DFT results

We ran GGA-PBEsol on MgZn3S3Se (space group P3m1, No. 156) and found that its energy of formation is -0.92 eV/atom.

We ran GGA-PBE on Pb2InPO6 (space group Pmm2, No. 25) (remark: doubtful: it includes the strain energy of another functional's geometry) and found that its energy of formation is -1.44 eV/atom.

When HfTe2 (space group P-3m1, No. 164) is calculated with r2SCAN+rVV10, the energy of formation is -0.98 eV/atom.

When Ti2N2O (space group Cmc21) is calculated with LDA (remark: doubtful: it includes the strain energy of another functional's geometry), the energy of formation is -2.12 eV/atom.

We ran PET-OMat-S (machine-learned potential) on Zn2Ga2C3 (space group R3m) and found that its energy of formation is 0.80 eV/atom.

When Pb2SnNb3O9 (space group P-3m1, No. 164) is calculated with GGA-PBEsol, the energy of formation is -2.03 eV/atom.

When Pb2HgI6 (space group P3m1) is calculated with rev-vdW-DF2, the energy of formation is -0.77 eV/atom.

When GaAlBN3 (space group P3m1, No. 156) is calculated with MACE-MPA-0 (machine-learned potential), the energy of formation is -0.75 eV/atom.

We ran PBE+D3(BJ) on SnZrS2Se2 (space group P2/m, No. 10) and found that its energy of formation is -0.89 eV/atom.

When PbSn2C3 (space group P3m1, No. 156) is calculated with WC (remark: doubtful: it includes the strain energy of another functional's geometry), the energy of formation is 0.98 eV/atom.

We ran GGA-PBE on Cd5S4Se (space group I4/mmm, No. 139) and found that its energy of formation is -0.56 eV/atom.

When Sn2BiTaO6 (space group R-3, No. 148) is calculated with r²SCAN, the energy of formation is -1.84 eV/atom.

We ran GGA-PBE on BiAlO3 (space group R32, No. 155) and found that its energy of formation is -1.84 eV/atom.

When Li2SbNbO6 (space group P4/mmm, No. 123) is calculated with GGA-PBEsol, the energy of formation is -1.98 eV/atom.

When ScTaSbP (space group P-6m2, No. 187) is calculated with GGA-PBE (remark: doubtful: it includes the strain energy of another functional's geometry), the energy of formation is -0.80 eV/atom.

When CdZn2Sc2O6 (space group R3m, No. 160) is calculated with GGA-PBE, the energy of formation is -2.23 eV/atom.